Calculated properties

Within PW6B95-D3(BJ)//ωB97X-D3(BJ), the vapor-phase conversion of VCl$_{4}$ and Al(CH$_{3}$)$_{3}$ into V(CH$_{3}$)Cl$_{3}$ and Al(CH$_{3}$)$_{2}$Cl by exchange of ligands (remark: not checked against measurements) is found to have an enthalpy change of the reaction at 298 K of -48.3 kJ mol⁻¹. the H-transfer step from adsorbed CH$_{2}$CHCCH$_{2}$ to the Ru(10$\bar{1}$5) surface, CH$_{2}$CHCCH$_{2}$* → CH$_{2}$CCHCH* + H* was studied in rev-vdW-DF2 (remark: this method missed its lab check), where its forward activation barrier from the adsorbed reactant equals 0.31 eV.